Computed values

2H-WS2 (P63/mmc), N on S's site next to Nb on W's site by HSE06 -> binding energy (positive if they attract) (Fermi level at the valence band's top) 0.20 eV, binding energy (positive if they attract) (Fermi level at mid-gap) -0.58 eV, binding energy (positive if they attract) (Fermi level at the conduction band's bottom) -0.62 eV, binding energy (positive if they attract) (between neutral defects) 0.20 eV
CdGeAsP (I2$_{1}$2$_{1}$2$_{1}$, No. 24), Co dopant on a Ge site (Co$_\text{Ge}$) by r2SCAN with HSE06 band edges -> zero phonon line (hole capture at charge -2) 0.71 eV, relaxation energy (hole capture at charge -2) 0.06 eV, emission peak if radiative (hole capture at charge -2) 0.64 eV, emission width at 300 K (hole capture at charge -2) 0.13 eV